Simulation summary

Pd_{i}^{0} in Hf2PdNi3Al2 (No. 156) (32-atom cell, from the pure elements) was studied in hybrid DFT (HSE06) (remark: doubtful: it includes the strain energy of another functional's geometry), where its formation energy equals 0.15 eV.
Within HSE06+D3(BJ), TaSn3SSe7 (P3m1) is found to have an electronic DOS in a window of about ±0.4 eV centered on the Fermi energy of 0.144 states/eV per atom.
CrCo3 (No. 221) was studied in HISS (remark: doubtful: the cell isn't fully relaxed), where its net magnetization equals 2.24 μB per atom.
Within BEEF-vdW, Ni substituting for Pt in ZrPtIn (F-43m) (1 in 8) is found to have a substitutional energy of 1.11 eV.
Within DFT (LDA), Fe_{Ge} in Ti2GeO6 (No. 15) (1 in 4) is found to have a M_tot per cell of 4 Bohr magnetons and a largest on-site spin moment of 3.033 Bohr magnetons.
Within hybrid DFT (HSE06), the (11-20) surface of Zn5S2SeTe2 (R3m) (6.0 Å film) is found to have an electron affinity (EA) of 3.16 eV.
Within hybrid DFT (HSE06), a neutral Si vacancy (site 3 of 11) in Ge4Si11C (Pm) (32-atom cell, from the pure elements) (remark: doubtful: it includes the strain energy of another functional's geometry) is found to have a formation energy of 2.96 eV.
Within vdW-DF3-opt1, Ca2Pd2Bi (C2/c) (remark: doubtful: it includes the strain energy of another functional's geometry) is found to have a formation energy of -0.77 eV atom⁻¹.
palmierite-type Sr3V2O8 was studied in DFT-PBEsol, where its c44 equals 31.33 GPa, its Poisson's ratio νH in the Hill approximation equals 0.322, its longitudinal wave velocity of the polycrystalline aggregate equals 5.511 km s⁻¹, its transverse acoustic velocity vT in polycrystalline form equals 2.824 km s⁻¹ and its Debye temperature ΘD from the average sound velocity equals 392.5 K.
Co substituting for Ni (site 2 of 4) in Ni9Si2Sb (P4/mmm) (11.1% Co) was studied in DFT (LDA), where its electronic DOS in a window of about ±0.4 eV centered on the Fermi energy equals 0.715 states/eV per atom.
Within MACE-MPA-0 (machine-learned potential), V_{O}^{0} (next to 1 Nb and 1 Ta) in K4Ta3NbO12 (No. 229) (40-atom cell, from the pure elements) is found to have a formation energy of 4.96 eV.
Al2CS (No. 122) was studied in PET-OMat-S+D3(BJ) (machine-learned potential), where its G_VRH equals 68.67 GPa, its Young's modulus E in the Hill approximation equals 172.4 GPa, its c11 equals 179.3 GPa, its c12 equals 82.77 GPa, its c13 equals 90.91 GPa and its c33 equals 170.5 GPa.